Calculated properties

Co3C2O10Se2 in C2/m, #12, gap: HSE06, wavelength: 193, thickness: 500 by r2SCAN+rVV10 -> calculated Kane energy parameter of the lowest vertical band-to-band transition 0.06 eV
In2ZnCu2S5 in Cm, #8 by r2SCAN+rVV10 -> calculated Kane energy parameter of the lowest vertical band-to-band transition 0.71 eV